First-principles data

We ran PET-OMAD-S (machine-learned potential) on SrNbNO2 (#99) and found that its bulk modulus B_0 is 105 GPa.
When Pb2SiGe2C (#156) is calculated with DFT (PBEsol), the bulk modulus B_0 is 61 GPa.
We ran HSE06 hybrid DFT on Ti2NbAl3 intermetallic (#65) and found that its bulk modulus B_0 is 134 GPa.
We ran DFT (PBEsol) on In2Ga2P3Bi (Cmm2) and found that its bulk modulus B_0 is 61 GPa.
We ran DFT-LDA on LiCd2GaS4 (I-42m) and found that its bulk modulus B_0 is 56 GPa.
When NaKTa2S4 (sodium potassium tantalum sulfide) (#164) is calculated with DFT (PBEsol), the bulk modulus B_0 is 84 GPa.
When Fe6BSiGe (#174) is calculated with DFT (PBEsol), the bulk modulus B_0 is 212 GPa.
We ran MACE-MPA-0 (machine-learned potential) on RhCuAl2 intermetallic (#123) and found that its bulk modulus B_0 is 171 GPa.
When TiCo3Al2 intermetallic (#123) is calculated with r2SCAN meta-GGA (remark: doubtful), the bulk modulus B_0 is 178 GPa.
When SrCuCl4 (strontium copper chloride) (#140) is calculated with DFT (PBEsol) (remark: not the ground state), the bulk modulus B_0 is 39 GPa.
We ran PET-OMat-S+D3(BJ) (machine-learned potential) on NaSnAs (P63mc) and found that its bulk modulus B_0 is 28 GPa.
When InAlS2 (indium aluminum sulfide) (#12) is calculated with DFT (PBEsol), the bulk modulus B_0 is 28 GPa.
We ran DFT (PBEsol) on TaNb3B4 (tantalum niobium boride) (#8) and found that its bulk modulus B_0 is 284 GPa.
When Mg2VAs3 (magnesium vanadium arsenide) (#36) is calculated with PET-OMAD-S (machine-learned potential), the bulk modulus B_0 is 50 GPa.
We ran PET-OMat-S (machine-learned potential) on NaInZrSe3 (P21/m) and found that its bulk modulus B_0 is 24 GPa.
We ran HSE06+D3(BJ) on TaNbSSe3 (#156) and found that its bulk modulus B_0 is 63 GPa.